Calculated properties

With HSE06, we obtain for Ga2 Te3 in P2_1/m, No. 11 a computed Eg (direct) of 0.552 eV.

Calculations on ordered LiIn0.5Ga0.5SeTe in C2, No. 5 with B3PW91 yield a computed Eg (direct) of 2.849 eV.

With MS-PBEl, we obtain for Co1 In1 Rh2 in Fm-3m, No. 225 a total magnetic moment per atom of 0.59 μ_B/atom.

With r2SCAN, we obtain for ordered GaTe0.5Se0.5 in R-3m, No. 166 (applied [11-20]–[1-100] shear of +3%) (remark: doubtful: the differences between the cells may be largely numerical noise or rounding) a polarization-averaged intraband plasma energy of 7.219 eV and a direction-averaged resistivity scaling figure of merit (ρ0λ) of 10.44 10⁻¹⁶ Ω m².

Calculations on As1 Ge2 Ti3 Zr3 in P-62m, No. 189 with r2SCAN yield a ρ_calc of 6.553 g/cm³, an average nearest-neighbour interatomic distance of 2.690 Å, a cell length a of 7.041 Å, a c-axis lattice parameter of 3.762 Å and a mean distance between the arsenic site and the 9 closest atoms of 2.661 Å.

Calculations on As1 Ga3 Sb2 in P-1, No. 2 with PBEsol yield a maximum zone-centre vibrational frequency of the computational cell of 248.5 cm^-1 and an enthalpy of mixing ΔH_mix from the R-3m end members GaSb and GaAs of 7.213 meV per atom.

With HSE06, we obtain for NaLaHf2O6 in R3 an atomic volume of 13.3 Å³/atom.

Calculations on Al2 As1 O8 P1 in Cmmm, No. 65 (applied [001]–[100] shear of +3.6%) with PET-MAD-S 1.6 (machine-learned potential) yield a lowest optical phonon frequency at Γ (imaginary shown as negative) of 193.0 cm^-1.

With Stillinger-Weber (force field), we obtain for ordered Hg0.75Zn0.25Te in Pm, No. 6 an atomic volume of 32.3 Å³/atom.

Calculations on ordered AlP0.8Sb0.2 in I-4, No. 82 (-3% isotropic strain within the (001) plane) with MGGAC yield a computed electronic band gap of 1.89 eV.

Calculations on Bi1 In1 Sb2 Te6 in R3m, No. 160 with r²SCAN+D3(BJ) yield a lowest optical phonon frequency at Γ (imaginary shown as negative) of 15.99 cm^-1.

Calculations on Pd1 Pt1 Ti6 in Pm-3, No. 200 with EAM (force field) yield an atomic volume of 17.4 Å³/atom.

Calculations on H6 Pd1 Sr1 in R-3m, No. 166 (under uniaxial strain of -1.5% in the [0001] direction) with WC yield an energy relative to the unstrained structure of 0.354 meV per atom and a σ (uniaxial, tension positive) of -0.811 GPa.

With HSE06, we obtain for LaHf3 in Cmmm an atomic volume of 25.3 Å³/atom.

With TPSSh, we obtain for SbBr3 in P-1 (at 4 GPa) a computed electronic band gap of 2.54 eV.

With SCAN, we obtain for Bi1 Pt2 Sb1 Sc2 in P-4m2, No. 115 (remark: doubtful: it includes the strain energy of another functional's geometry) an enthalpy of mixing ΔH_mix from the F-43m end members ScPtSb and ScPtBi of 0.814 meV per atom.

Calculations on Au1 P1 Sr2 in Fm-3m, No. 225 with SOGGA11 (remark: doubtful) yield a mean electronic dielectric constant ε∞ of 19.18 and a n∞ (orientational average) of 4.379.

Calculations on NbRuPdCu in Pmmm with r2SCAN yield a density of states within about 0.2 eV of the Fermi energy of 0.256 states/eV per atom, a mean Fermi speed of 4.633 10⁵ m/s, a polarization-averaged intraband plasma energy of 3.464 eV and a direction-averaged resistivity scaling figure of merit (ρ0λ) of 24.17 10⁻¹⁶ Ω m².

Calculations on P1 Rh1 Ti1 in P-62m, No. 189 with PBEsol (remark: without LO-TO splitting) yield a highest optical phonon frequency at Γ of 395 cm^-1.

With PET-OMat-S+D3(BJ) (machine-learned potential), we obtain for chalcopyrite MgGeAs2 (at 4.5 GPa) an atomic volume of 22.9 Å³/atom.

With HSE06+BSE, we obtain for Ca1 Ge1 O5 Si1 in C2/c, No. 15 a real part of the complex refractive index at 589 nm with excitonic effects of 1.879.

Calculations on ordered AlAs0.75Sb0.25 in Pmm2, No. 25 (biaxially strained by +1% in the (001) plane, cell otherwise fixed) with r²SCAN+rVV10 yield an energy relative to the unstrained structure of 2.321 meV per atom and an average in-plane stress (σxx + σyy)/2 (tensile > 0) of 1.551 GPa.

Calculations on Ag2 Cu1 Sb1 Se4 in I-4, No. 82 with PBEsol yield a heat of formation of -0.09 eV per atom.

With PBEsol, we obtain for SnGe6C in P3m1 (+2.25% uniaxial strain along [0001]) an atomic volume of 21.6 Å³/atom.